| Formula | Space group | System | Theory | Remark | Result |
|---|---|---|---|---|---|
| cubic indium(III) phosphide | F-43m, no. 216 | nearest-neighbor Be<sub>In</sub>–V<sub>P</sub> pair, most stable configuration of each charge state | hybrid DFT (HSE06) | - | ΔE<sub>f</sub> (q = 0) at a hydrostatic volume change ΔV/V<sub>0</sub> = -1.5% -198 meV; ΔE<sub>f</sub> (q = 0) at a hydrostatic volume change ΔV/V<sub>0</sub> = +1.5% 173 meV; formation energy shift for q = 0 under -2% in-plane biaxial strain on (001), energetically preferred orientation -355 meV; formation energy shift for q = 0 under +2% in-plane biaxial strain on (001), energetically preferred orientation 152 meV; E<sub>form</sub>(ε = -1%) − E<sub>form</sub>(ε = 0), uniaxial σ ∥ [110], q = 0, lowest-energy orientation -142 meV; E<sub>form</sub>(ε = +1%) − E<sub>form</sub>(ε = 0), uniaxial σ ∥ [110], q = 0, lowest-energy orientation 12 meV |
| theta-copper dialuminide | I4/mcm, no. 140 | point defect Y<sub>Cu</sub> | DFT (PBEsol) | not checked against measurements | ΔE<sub>f</sub> at a hydrostatic volume change ΔV/V<sub>0</sub> = -1.5% 273 meV; ΔE<sub>f</sub> at a hydrostatic volume change ΔV/V<sub>0</sub> = +1.5% -266 meV; strain-induced change in formation energy, (001) biaxial strain of +2% -232 meV; ΔE<sub>form</sub> (-1% strain, uniaxial stress ∥ [100], most stable orientation) 26 meV; ΔE<sub>form</sub> (+1% strain, uniaxial stress ∥ [100], most stable orientation) -49 meV |
| zinc-blende CdTe | F-43m | Zn on Cd's site, in its lowest form at each charge | hybrid DFT (HSE06) | not checked against measurements | ΔE<sub>f</sub> (q = 0) at a hydrostatic volume change ΔV/V<sub>0</sub> = -1.5% -52 meV; ΔE<sub>f</sub> (q = 0) at a hydrostatic volume change ΔV/V<sub>0</sub> = +1.5% 50 meV; ΔE<sub>form</sub> (-2% biaxial strain, (001) plane, q = 0) -47 meV; ΔE<sub>form</sub> (+2% biaxial strain, (001) plane, q = 0) 50 meV; change in defect formation energy at -1% strain under uniaxial stress along [110], charge state 0 -12 meV; change in defect formation energy at +1% strain under uniaxial stress along [110], charge state 0 12 meV |
| monoclinic HfO2 | P21/c | C on O's site next to La on Hf's site, in its lowest form at each charge | hybrid DFT (HSE06) | the supercell may bias an open shell's anisotropy; not checked against measurements | formation energy relative to the unstrained crystal at -1.5% hydrostatic volume strain, charge -2, Fermi energy at the valence band edge 413 meV; formation energy relative to the unstrained crystal at +1.5% hydrostatic volume strain, charge -2, Fermi energy at the valence band edge -400 meV; formation energy at -2% (001) biaxial strain relative to the unstrained crystal, charge state -2, Fermi level at the valence band maximum 863 meV; formation energy at +2% (001) biaxial strain relative to the unstrained crystal, charge state -2, Fermi level at the valence band maximum -804 meV; change in defect formation energy at -1% strain under uniaxial stress along [100], charge state -2, Fermi level at the VBM 184 meV; change in defect formation energy at +1% strain under uniaxial stress along [100], charge state -2, Fermi level at the VBM -189 meV |
| HfZrO4 | Pc | Ta on Hf's site next to a vacancy of Hf, an ordered alloy, in its lowest form at each charge | hybrid DFT (HSE06) | not checked against measurements | formation energy relative to the unstrained crystal at -1.5% hydrostatic volume strain, charge -3, Fermi energy at the valence band edge 85 meV; formation energy relative to the unstrained crystal at +1.5% hydrostatic volume strain, charge -3, Fermi energy at the valence band edge -93 meV; formation energy at -2% (001) biaxial strain relative to the unstrained crystal, charge state -3, Fermi level at the valence band maximum -19 meV; formation energy at +2% (001) biaxial strain relative to the unstrained crystal, charge state -3, Fermi level at the valence band maximum -151 meV; change in defect formation energy at -1% strain under uniaxial stress along [100], charge state -3, Fermi level at the VBM -48 meV; change in defect formation energy at +1% strain under uniaxial stress along [100], charge state -3, Fermi level at the VBM 29 meV |
| β-gallium(III) oxide | - | nearest-neighbor Be<sub>Ga</sub>–Ca<sub>Ga</sub> pair, most stable configuration of each charge state | hybrid DFT (HSE06) | the supercell may bias an open shell's anisotropy; not checked against measurements | formation energy relative to the unstrained crystal at -1.5% hydrostatic volume strain, charge -1, Fermi energy at the valence band edge 78 meV; formation energy relative to the unstrained crystal at +1.5% hydrostatic volume strain, charge -1, Fermi energy at the valence band edge -84 meV; formation energy at -2% (001) biaxial strain relative to the unstrained crystal, charge state -1, Fermi level at the valence band maximum 167 meV; formation energy at +2% (001) biaxial strain relative to the unstrained crystal, charge state -1, Fermi level at the valence band maximum -306 meV; change in defect formation energy at -1% strain under uniaxial stress along [100], charge state -1, Fermi level at the VBM 36 meV; change in defect formation energy at +1% strain under uniaxial stress along [100], charge state -1, Fermi level at the VBM -38 meV |
| rutile SnO2 | P42/mnm | Ta on Sn's site, in its lowest form at each charge | hybrid DFT (HSE06) | not checked against measurements | formation energy relative to the unstrained crystal at -1.5% hydrostatic volume strain, charge +1, Fermi energy at the valence band edge -44 meV; formation energy relative to the unstrained crystal at +1.5% hydrostatic volume strain, charge +1, Fermi energy at the valence band edge 44 meV; formation energy at -2% (001) biaxial strain relative to the unstrained crystal, charge state +1, Fermi level at the valence band maximum -66 meV; formation energy at +2% (001) biaxial strain relative to the unstrained crystal, charge state +1, Fermi level at the valence band maximum 52 meV; change in defect formation energy at -1% strain under uniaxial stress along [100], charge state +1, Fermi level at the VBM -8 meV; change in defect formation energy at +1% strain under uniaxial stress along [100], charge state +1, Fermi level at the VBM 4 meV |
| beta-Si3N4 | P63/m | B on Si's site next to Ti on Si's site, in its lowest form at each charge | hybrid DFT (HSE06) | the pair may not be bound; the supercell may bias an open shell's anisotropy; not checked against measurements | formation energy relative to the unstrained crystal at -1.5% hydrostatic volume strain, charge -2, Fermi energy at the valence band edge 60 meV; formation energy relative to the unstrained crystal at +1.5% hydrostatic volume strain, charge -2, Fermi energy at the valence band edge -70 meV; formation energy at -2% (001) biaxial strain relative to the unstrained crystal, charge state -2, Fermi level at the valence band maximum -72 meV; formation energy at +2% (001) biaxial strain relative to the unstrained crystal, charge state -2, Fermi level at the valence band maximum -76 meV; change in defect formation energy at -1% strain under uniaxial stress along [100] for charge state -2, most favorable orientation, Fermi level at the VBM -50 meV; change in defect formation energy at +1% strain under uniaxial stress along [100] for charge state -2, most favorable orientation, Fermi level at the VBM -67 meV |
| zincite (zinc(II) oxide) | - | point defect Re<sub>Zn</sub>, most stable configuration of each charge state | hybrid DFT (HSE06) | not checked against measurements | formation energy relative to the unstrained crystal at -1.5% hydrostatic volume strain, charge +2, Fermi energy at the valence band edge 163 meV; formation energy relative to the unstrained crystal at +1.5% hydrostatic volume strain, charge +2, Fermi energy at the valence band edge -163 meV; formation energy at -2% (001) biaxial strain relative to the unstrained crystal, charge state +2, Fermi level at the valence band maximum 399 meV; formation energy at +2% (001) biaxial strain relative to the unstrained crystal, charge state +2, Fermi level at the valence band maximum -414 meV; change in defect formation energy at -1% strain under uniaxial stress along [100] for charge state +2, most favorable orientation, Fermi level at the VBM 42 meV; change in defect formation energy at +1% strain under uniaxial stress along [100] for charge state +2, most favorable orientation, Fermi level at the VBM -51 meV |
| tetragonal zirconium orthosilicate | I4<sub>1</sub>/amd, no. 141 | nearest-neighbor P<sub>Si</sub>–P<sub>Si</sub> pair, most stable configuration of each charge state | hybrid DFT (HSE06) | the pair may not be bound; not checked against measurements | formation energy relative to the unstrained crystal at -1.5% hydrostatic volume strain, charge +2, Fermi energy at the valence band edge -55 meV; formation energy relative to the unstrained crystal at +1.5% hydrostatic volume strain, charge +2, Fermi energy at the valence band edge 50 meV; formation energy at -2% (001) biaxial strain relative to the unstrained crystal, charge state +2, Fermi level at the valence band maximum 15 meV; formation energy at +2% (001) biaxial strain relative to the unstrained crystal, charge state +2, Fermi level at the valence band maximum -59 meV; change in defect formation energy at -1% strain under uniaxial stress along [100] for charge state +2, most favorable orientation, Fermi level at the VBM 6 meV; change in defect formation energy at +1% strain under uniaxial stress along [100] for charge state +2, most favorable orientation, Fermi level at the VBM -14 meV |
| A-type lanthana | - | nearest-neighbor Hf<sub>La</sub>–Y<sub>La</sub> pair, most stable configuration of each charge state | hybrid DFT (HSE06) | not checked against measurements | formation energy relative to the unstrained crystal at -1.5% hydrostatic volume strain, charge +1, Fermi energy at the valence band edge -104 meV; formation energy relative to the unstrained crystal at +1.5% hydrostatic volume strain, charge +1, Fermi energy at the valence band edge 83 meV; formation energy at -2% (001) biaxial strain relative to the unstrained crystal, charge state +1, Fermi level at the valence band maximum -425 meV; formation energy at +2% (001) biaxial strain relative to the unstrained crystal, charge state +1, Fermi level at the valence band maximum 365 meV; change in defect formation energy at -1% strain under uniaxial stress along [100] for charge state +1, most favorable orientation, Fermi level at the VBM -16 meV; change in defect formation energy at +1% strain under uniaxial stress along [100] for charge state +1, most favorable orientation, Fermi level at the VBM 30 meV |
| zinc-blende silicon carbide | - | nearest-neighbor Al<sub>Si</sub>–C<sub>Si</sub> pair, most stable configuration of each charge state | hybrid DFT (HSE06) | not checked against measurements | ΔE<sub>f</sub> (q = 0) at a hydrostatic volume change ΔV/V<sub>0</sub> = -1.5% -139 meV; ΔE<sub>f</sub> (q = 0) at a hydrostatic volume change ΔV/V<sub>0</sub> = +1.5% 132 meV; formation energy shift for q = 0 under -2% in-plane biaxial strain on (001), energetically preferred orientation -328 meV; formation energy shift for q = 0 under +2% in-plane biaxial strain on (001), energetically preferred orientation 133 meV; E<sub>form</sub>(ε = -1%) − E<sub>form</sub>(ε = 0), uniaxial σ ∥ [110], q = 0, lowest-energy orientation -101 meV; E<sub>form</sub>(ε = +1%) − E<sub>form</sub>(ε = 0), uniaxial σ ∥ [110], q = 0, lowest-energy orientation 36 meV |
| silicon-I | - | nearest-neighbor Ga<sub>Si</sub>–Te<sub>Si</sub> pair, most stable configuration of each charge state | hybrid DFT (HSE06) | - | formation energy relative to the unstrained crystal at -1.5% hydrostatic volume strain, charge +1, Fermi energy at the valence band edge 149 meV; formation energy relative to the unstrained crystal at +1.5% hydrostatic volume strain, charge +1, Fermi energy at the valence band edge -146 meV; ΔE<sub>f</sub> at -2% biaxial strain in the (001) plane, lowest-energy defect orientation, q = +1, E<sub>F</sub> = E<sub>VBM</sub> 338 meV; ΔE<sub>f</sub> at +2% biaxial strain in the (001) plane, lowest-energy defect orientation, q = +1, E<sub>F</sub> = E<sub>VBM</sub> -83 meV; change in defect formation energy at -1% strain under uniaxial stress along [110] for charge state +1, most favorable orientation, Fermi level at the VBM 128 meV; change in defect formation energy at +1% strain under uniaxial stress along [110] for charge state +1, most favorable orientation, Fermi level at the VBM -21 meV |
| alpha-quartz silicon dioxide | - | nearest-neighbor Ga<sub>Si</sub>–K<sub>i</sub> pair, most stable configuration of each charge state | hybrid DFT (HSE06) | depends on the cell's size; not checked against measurements | ΔE<sub>f</sub> (q = 0) at a hydrostatic volume change ΔV/V<sub>0</sub> = -1.5% 143 meV; ΔE<sub>f</sub> (q = 0) at a hydrostatic volume change ΔV/V<sub>0</sub> = +1.5% -131 meV; ΔE<sub>form</sub> (-2% biaxial strain, (001) plane, q = 0) 420 meV; ΔE<sub>form</sub> (+2% biaxial strain, (001) plane, q = 0) -348 meV; E<sub>form</sub>(ε = -1%) − E<sub>form</sub>(ε = 0), uniaxial σ ∥ [100], q = 0, lowest-energy orientation 66 meV; E<sub>form</sub>(ε = +1%) − E<sub>form</sub>(ε = 0), uniaxial σ ∥ [100], q = 0, lowest-energy orientation -126 meV |
| zinc-blende AlAs | F-43m | Cu on Al's site, in its lowest form at each charge | hybrid DFT (HSE06) | not checked against measurements | formation energy relative to the unstrained crystal at -1.5% hydrostatic volume strain, charge -1, Fermi energy at the valence band edge -22 meV; formation energy relative to the unstrained crystal at +1.5% hydrostatic volume strain, charge -1, Fermi energy at the valence band edge 18 meV; ΔE<sub>f</sub> at -2% biaxial strain in the (001) plane, lowest-energy defect orientation, q = -1, E<sub>F</sub> = E<sub>VBM</sub> -179 meV; ΔE<sub>f</sub> at +2% biaxial strain in the (001) plane, lowest-energy defect orientation, q = -1, E<sub>F</sub> = E<sub>VBM</sub> -224 meV; change in defect formation energy at -1% strain under uniaxial stress along [110] for charge state -1, most favorable orientation, Fermi level at the VBM -111 meV; change in defect formation energy at +1% strain under uniaxial stress along [110] for charge state -1, most favorable orientation, Fermi level at the VBM -55 meV |
| cubic boron nitride | F-43m, no. 216 | nearest-neighbor Mg<sub>B</sub>–V<sub>N</sub> pair, most stable configuration of each charge state | hybrid DFT (HSE06) | not checked against measurements | formation energy relative to the unstrained crystal at -1.5% hydrostatic volume strain, charge -1, Fermi energy at the valence band edge 229 meV; formation energy relative to the unstrained crystal at +1.5% hydrostatic volume strain, charge -1, Fermi energy at the valence band edge -234 meV; ΔE<sub>f</sub> at -2% biaxial strain in the (001) plane, lowest-energy defect orientation, q = -1, E<sub>F</sub> = E<sub>VBM</sub> 57 meV; ΔE<sub>f</sub> at +2% biaxial strain in the (001) plane, lowest-energy defect orientation, q = -1, E<sub>F</sub> = E<sub>VBM</sub> -835 meV; change in defect formation energy at -1% strain under uniaxial stress along [110] for charge state -1, most favorable orientation, Fermi level at the VBM -31 meV; change in defect formation energy at +1% strain under uniaxial stress along [110] for charge state -1, most favorable orientation, Fermi level at the VBM -270 meV |
| α-aluminum oxide | - | nearest-neighbor Cl<sub>O</sub>–Si<sub>Al</sub> pair, most stable configuration of each charge state | hybrid DFT (HSE06) | the pair may not be bound; not checked against measurements | formation energy relative to the unstrained crystal at -1.5% hydrostatic volume strain, charge +2, Fermi energy at the valence band edge 251 meV; formation energy relative to the unstrained crystal at +1.5% hydrostatic volume strain, charge +2, Fermi energy at the valence band edge -246 meV; formation energy at -2% (001) biaxial strain relative to the unstrained crystal, charge state +2, Fermi level at the valence band maximum 619 meV; formation energy at +2% (001) biaxial strain relative to the unstrained crystal, charge state +2, Fermi level at the valence band maximum -174 meV; change in defect formation energy at -1% strain under uniaxial stress along [100] for charge state +2, most favorable orientation, Fermi level at the VBM 96 meV; change in defect formation energy at +1% strain under uniaxial stress along [100] for charge state +2, most favorable orientation, Fermi level at the VBM -38 meV |
| monoclinic zirconium dioxide | - | nearest-neighbor N<sub>O</sub>–Ti<sub>Zr</sub> pair, most stable configuration of each charge state | hybrid DFT (HSE06) | not checked against measurements | formation energy relative to the unstrained crystal at -1.5% hydrostatic volume strain, charge -1, Fermi energy at the valence band edge -59 meV; formation energy relative to the unstrained crystal at +1.5% hydrostatic volume strain, charge -1, Fermi energy at the valence band edge 76 meV; formation energy at -2% (001) biaxial strain relative to the unstrained crystal, charge state -1, Fermi level at the valence band maximum -95 meV; formation energy at +2% (001) biaxial strain relative to the unstrained crystal, charge state -1, Fermi level at the valence band maximum 122 meV; change in defect formation energy at -1% strain under uniaxial stress along [100], charge state -1, Fermi level at the VBM 13 meV; change in defect formation energy at +1% strain under uniaxial stress along [100], charge state -1, Fermi level at the VBM -8 meV |
| HfSiO4 | I41/amd | B on Si's site next to P on Si's site, in its lowest form at each charge | hybrid DFT (HSE06) | the pair may not be bound; not checked against measurements | formation energy relative to the unstrained crystal at -1.5% hydrostatic volume strain, charge -2, Fermi energy at the valence band edge -31 meV; formation energy relative to the unstrained crystal at +1.5% hydrostatic volume strain, charge -2, Fermi energy at the valence band edge 5 meV; formation energy at -2% (001) biaxial strain relative to the unstrained crystal, charge state -2, Fermi level at the valence band maximum -166 meV; formation energy at +2% (001) biaxial strain relative to the unstrained crystal, charge state -2, Fermi level at the valence band maximum 10 meV; change in defect formation energy at -1% strain under uniaxial stress along [100] for charge state -2, most favorable orientation, Fermi level at the VBM -38 meV; change in defect formation energy at +1% strain under uniaxial stress along [100] for charge state -2, most favorable orientation, Fermi level at the VBM 15 meV |
| rutile germania | P4<sub>2</sub>/mnm, no. 136 | point defect Fe<sub>Ge</sub>, most stable configuration of each charge state | hybrid DFT (HSE06) | the supercell may bias an open shell's anisotropy; not checked against measurements | ΔE<sub>f</sub> (q = 0) at a hydrostatic volume change ΔV/V<sub>0</sub> = -1.5% -40 meV; ΔE<sub>f</sub> (q = 0) at a hydrostatic volume change ΔV/V<sub>0</sub> = +1.5% 39 meV; ΔE<sub>form</sub> (-2% biaxial strain, (001) plane, q = 0) -102 meV; ΔE<sub>form</sub> (+2% biaxial strain, (001) plane, q = 0) 100 meV; change in defect formation energy at -1% strain under uniaxial stress along [100], charge state 0 -14 meV; change in defect formation energy at +1% strain under uniaxial stress along [100], charge state 0 14 meV |
| cubic carbon | Fd-3m, no. 227 | nearest-neighbor Ge<sub>C</sub>–N<sub>C</sub> pair, most stable configuration of each charge state | hybrid DFT (HSE06) | - | formation energy relative to the unstrained crystal at -1.5% hydrostatic volume strain, charge -1, Fermi energy at the valence band edge 569 meV; formation energy relative to the unstrained crystal at +1.5% hydrostatic volume strain, charge -1, Fermi energy at the valence band edge -558 meV; ΔE<sub>f</sub> at -2% biaxial strain in the (001) plane, lowest-energy defect orientation, q = -1, E<sub>F</sub> = E<sub>VBM</sub> 659 meV; ΔE<sub>f</sub> at +2% biaxial strain in the (001) plane, lowest-energy defect orientation, q = -1, E<sub>F</sub> = E<sub>VBM</sub> -1798 meV; change in defect formation energy at -1% strain under uniaxial stress along [110] for charge state -1, most favorable orientation, Fermi level at the VBM 105 meV; change in defect formation energy at +1% strain under uniaxial stress along [110] for charge state -1, most favorable orientation, Fermi level at the VBM -581 meV |
| wurtzite aluminum nitride | P6<sub>3</sub>mc, no. 186 | nearest-neighbor Ca<sub>Al</sub>–Zn<sub>Al</sub> pair, most stable configuration of each charge state | hybrid DFT (HSE06) | not checked against measurements | formation energy relative to the unstrained crystal at -1.5% hydrostatic volume strain, charge -1, Fermi energy at the valence band edge 317 meV; formation energy relative to the unstrained crystal at +1.5% hydrostatic volume strain, charge -1, Fermi energy at the valence band edge -314 meV; formation energy at -2% (001) biaxial strain relative to the unstrained crystal, charge state -1, Fermi level at the valence band maximum 900 meV; formation energy at +2% (001) biaxial strain relative to the unstrained crystal, charge state -1, Fermi level at the valence band maximum -962 meV; change in defect formation energy at -1% strain under uniaxial stress along [100] for charge state -1, most favorable orientation, Fermi level at the VBM 164 meV; change in defect formation energy at +1% strain under uniaxial stress along [100] for charge state -1, most favorable orientation, Fermi level at the VBM -174 meV |
| diamond-cubic Ge | Fd-3m | Ag on Ge's site, in its lowest form at each charge | hybrid DFT (HSE06) | the spin is unsure | ΔE<sub>f</sub> (q = 0) at a hydrostatic volume change ΔV/V<sub>0</sub> = -1.5% 45 meV; ΔE<sub>f</sub> (q = 0) at a hydrostatic volume change ΔV/V<sub>0</sub> = +1.5% -45 meV; E<sub>form</sub>(ε = -1%) − E<sub>form</sub>(ε = 0), uniaxial σ ∥ [110], q = 0, lowest-energy orientation 16 meV; E<sub>form</sub>(ε = +1%) − E<sub>form</sub>(ε = 0), uniaxial σ ∥ [110], q = 0, lowest-energy orientation -22 meV |
| CuAu-type In<sub>0.5</sub>Ga<sub>0.5</sub>As | - | nearest-neighbor Si<sub>In</sub>–V<sub>In</sub> pair, ordered alloy, lowest-energy configuration for each charge state | hybrid DFT (HSE06) | the spin is unsure; not checked against measurements | ΔE<sub>f</sub> (q = 0) at a hydrostatic volume change ΔV/V<sub>0</sub> = -1.5% -228 meV; ΔE<sub>f</sub> (q = 0) at a hydrostatic volume change ΔV/V<sub>0</sub> = +1.5% 202 meV; ΔE<sub>form</sub> (-2% biaxial strain, (001) plane, q = 0) -418 meV; ΔE<sub>form</sub> (+2% biaxial strain, (001) plane, q = 0) 294 meV; formation enthalpy change of the defect in charge state 0 with uniaxial loading along the tetragonal-cell [100] direction to -1% strain, preferred orientation -131 meV; formation enthalpy change of the defect in charge state 0 with uniaxial loading along the tetragonal-cell [100] direction to +1% strain, preferred orientation 42 meV |